## monoclinic WHfS₄ (space group P2₁, no. 4), (100) surface plane, 11.3 Å thick film
mTASK results
E_vac − E_VBM: 4.7 eV

## orthorhombic Zn₂CdTe₃ (space group Cmc2₁, no. 36), (100) surface plane, 13.1 Å thick film
GAM results
E_vac − E_VBM: 5.3 eV

## orthorhombic trilead tetraoxide (Pb₃O₄) (space group Pbam, no. 55), (100) surface plane, 17.0 Å thick film
DFT-r2SCAN results
E_vac − E_VBM: 6.2 eV

## InGaSe2 (space group Pmma), sheet, 1 layer
HSE12s results
E_vac − E_VBM: 6.4 eV

## baddeleyite (zirconium(IV) oxide), (001) surface plane, 7.8 Å thick film
DFT-r2SCAN results
E_vac − E_VBM: 7.4 eV

## monoclinic ordered Cd₀.₇₅Zn₀.₂₅S₀.₇₅Te₀.₂₅ (space group Cm, no. 8), (010) surface plane, 4.1 Å thick film
DFT (LDA) results
E_vac − E_VBM: 6.2 eV

## trigonal Zn₆Se₅Te (space group P31m, no. 157), (101̄0) surface plane, 12.1 Å thick film
OFR2 results
E_vac − E_VBM: 5.6 eV

## orthorhombic distrontium silicate (Sr₂SiO₄) (space group Fddd, no. 70), (010) surface plane, 7.6 Å thick film
r²SCAN+D3(BJ)-ATM results
E_vac − E_VBM: 5.1 eV

## trigonal GeBiTe₃ (space group P3̄1m, no. 162), 2D sheet, 2L
r²SCAN+D3(BJ)-ATM results
E_vac − E_VBM: 5.2 eV

## orthorhombic ordered Sc₀.₈Ga₀.₂N (space group Immm, no. 71), (010) surface plane, 4.5 Å thick film
DFT-HSE06 results
E_vac − E_VBM: 4.2 eV

## orthorhombic WMgCa₂N₄ (space group Pmn2₁, no. 31), (010) surface plane, 12.8 Å thick film
optB86b-vdW results
E_vac − E_VBM: 3.3 eV

## cubic Li₂NaSb (space group Fm3̄m, no. 225), (110) surface plane, 7.2 Å thick film
DFT-HSE06 results
E_vac − E_VBM: 4.2 eV